Q: What does r²SCAN+rVV10 give for Li2NH (Pnma)?
A: The magnetic moment is 0.0 μB/atom.